First-principles data

crystal & space group & system & functional & remark & result \\
\hline
CoCu2Pd2 & P3m1 & at 16 GPa & mBEEF & - & electronic DOS in a window of about ±0.2 eV centered on the Fermi energy 0.636 states/eV per atom; spin polarization around the Fermi energy -62.29 %; maximum spin magnetic moment on a single atom 2.042 μB \\
MgRh2O6 & P-31m & - & r2SCAN & without LO-TO splitting & highest-frequency Γ mode without LO–TO splitting 596 cm-1 \\
AlB2P2As & I-4m2 & -1% equibiaxial strain in (001) & SCAN & - & volume per atom 14.8 Å³/atom \\
TiNbC2 & R-3m & - & PET-OMat-S (machine-learned potential) & - & heat of formation -0.73 eV atom⁻¹ \\
VTiCN & R3m & - & PBEsol & - & electronic DOS in a window of about ±0.2 eV centered on the Fermi energy 0.410 states/eV per atom; average band velocity magnitude at E_F 4.386 10⁵ m/s; Drude plasma energy ħω_p averaged over directions 5.108 eV; in-plane Drude plasma frequency 5.499 eV; Drude ħω_p (c-axis component) 4.219 eV; bulk resistivity × MFP, directional mean 9.296 10⁻¹⁶ Ω m² \\
Hg2Zn3Se4Te & R3m & -1% biaxial strain in the (0001) plane & PBEsol & without LO-TO splitting & highest-frequency Γ mode without LO–TO splitting 227 cm-1 \\
Mg2ScPt3 & P4/mmm & - & PBEsol & - & lowest optical phonon frequency at Γ (imaginary shown as negative) 83.38 cm-1 \\
SrBa2PbTeSe3 & Pm & - & PBEsol & - & elastic-constant Debye temperature T_D 202.8 K \\
AlAsO4 & Cmmm & - & r2SCAN & - & m_e* 0.33 m_e \\
Be2Sn2PAs3 & C2 & under biaxial strain of +3% in the (001) plane, other dimensions fixed & r2SCAN & without LO-TO splitting & highest-frequency Γ mode without LO–TO splitting 478 cm-1 \\
YSc3C2 & R-3m & - & PBEsol & - & second-order elastic constant C33 114.1 GPa; second-order elastic constant C44 17.38 GPa; maximum zone-centre phonon frequency ω_max of the modelled cell 558.8 cm-1; mixing enthalpy with respect to R-3m Y2C and R-3m Sc2C 16.85 meV/atom; ν_VRH 0.289; isotropic aggregate V_P 5.791 km/s \\
MgScCu2 & P6_3/mmc & - & PET-OMat-S (machine-learned potential) & - & second-order elastic constant C44 25.87 GPa; ν_VRH 0.337; isotropic aggregate V_P 4.870 km/s; speed of sound (shear waves, polycrystal) 2.416 km/s; elastic-constant Debye temperature T_D 315.0 K \\
Hf2InGa & Amm2 & - & PBEsol & - & heat of formation -0.30 eV atom⁻¹ \\
CsAuMgTe2 & Cmme & - & r2SCAN+rVV10 & - & heat of formation -0.90 eV atom⁻¹ \\
MgY2InO & P4/mmm & - & PBEsol & - & electronic DOS in a window of about ±0.4 eV centered on the Fermi energy 0.543 states/eV per atom; maximum zone-centre phonon frequency ω_max of the modelled cell 373.9 cm-1 \\
Sn2Si3Ge5 & R3m & - & HSE06 & - & computed minimum direct energy gap 0.310 eV; direction-averaged hole mass m_h (harmonic mean) 0.103 m_e \\